magnesium vanadium oxide (MgV₃O₇) in Pnma, temperature: 300, grain: 20 by Boltzmann equation in PET-OMat, on a structure that the potential relaxed and DFT didn't -> average phonon linewidth as a percentage of frequency at 300 K from a BTE calculation with a machine learning potential (MLP) 2.18 %, coherence fraction κC/κL at 300 K (MLIP, BTE) 14.42 %, 4-phonon scattering normalised by total scattering for heat-transporting modes at 300 K (phonon Boltzmann equation, MLFF) 10.8 %, mean free path above which phonons carry half of the heat at 300 K (Boltzmann transport, machine-learned potential) 16.1 nm
Cu₂GeSe₃ in Cc, temperature: 300 by Boltzmann equation in PET-MAD, on a structure that the potential relaxed and DFT didn't -> average phonon linewidth as a percentage of frequency at 300 K from a BTE calculation with a machine learning potential (MLP) 3.66 %, 4-phonon scattering normalised by total scattering for heat-transporting modes at 300 K (phonon Boltzmann equation, MLFF) 14.6 %, mean free path above which phonons carry half of the heat at 300 K (Boltzmann transport, machine-learned potential) 80.4 nm